Calculated properties

| crystal | case | theory | remark | result |
|---|---|---|---|---|
| BuNH2 adsorbed on β-Si3N4(0001) with 6.0 NH2 and 6.0 NH per nm² | coverage 0.67 per nm², intact | ωB97M-V//r2SCAN+rVV10 | not checked against measurements | E_ads (negative for stable adsorption) -0.54 eV |
| the reaction Al(C2H5)(acac)* → Al(acac)* + C2H5* on Al-terminated RuAl(100) | acac: acetylacetonate | harmonic transition-state theory on r2SCAN+rVV10//rev-vdW-DF2 | the same calculation in rev-vdW-DF2 missed its lab check on barriers | log10(kf/s⁻¹) at 200 °C -6.6; log10(kf/s⁻¹) at 300 °C -3.3; log10(kf/s⁻¹) at 400 °C -1.0; log10(k_rev/s⁻¹) at 300 °C, per site at unit coverages 5.8 |
| wurtzite GaN (0001) slab model (space group P63mc, 3 cation layers, no substrate) | 2×2 slab, positive and negative faces covered with OH⁻ and H⁺, respectively, at 3 per 35 Å² each | one-shot HSE06 on r2SCAN+rVV10 orbitals and geometries | not checked against measurements; rough, as the bare film leaves this phase | ΔE per surface charge pair added by H₂O uptake, vs. the bare slab (negative if favorable) -2.213 eV |
| polar Pca2₁ phase of Hf₀.₅Zr₀.₅O₂ with 6.25 cat.% Lu and 6.25 cat.% Ta | fully relaxed, single Hf₁₄Zr₁₄Lu₂Ta₂O₆₄ SQS | r2SCAN+rVV10 | - | mean static dielectric constant at fixed strain 23.1; κ along the long axis a (static, fixed strain) 20.4; constant-strain static dielectric constant, b-axis component 25.3; clamped static relative permittivity along the polar axis c 23.8 |